Calculated properties

At the r2SCAN+D3(BJ) level, Sn3SeS5 in P3m1 (-0.75% biaxial strain in the (0001) plane) shows a minimum optical phonon frequency ω_min at the Γ point (imaginary modes negative) of 21.01 1/cm.
At the HSE06 level, Sc4CS3 in Cmmm shows a minimum optical phonon frequency ω_min at the Γ point (imaginary modes negative) of 165.9 1/cm.
At the r²SCAN level, MgZr2Rh in P4mm (at 4.5 GPa) shows a minimum optical phonon frequency ω_min at the Γ point (imaginary modes negative) of 133.3 1/cm.
According to r²SCAN, CdHg2BeTe4 in I-4 has a minimum optical phonon frequency ω_min at the Γ point (imaginary modes negative) of 25.97 1/cm.
At the r²SCAN level, V2Ru3 in I4/mmm shows a minimum optical phonon frequency ω_min at the Γ point (imaginary modes negative) of 93.52 1/cm.
At the HSE12 level, YNi4In in F-43m shows a minimum optical phonon frequency ω_min at the Γ point (imaginary modes negative) of 111.2 1/cm.
According to PBEsol, Rb2AgAlI6 in Fm-3m has a minimum optical phonon frequency ω_min at the Γ point (imaginary modes negative) of -33.95 1/cm.
At the rVV10 level, W2Se3Te in P3m1 (+1.5% biaxial strain in the (0001) plane) shows a minimum optical phonon frequency ω_min at the Γ point (imaginary modes negative) of 20.52 1/cm.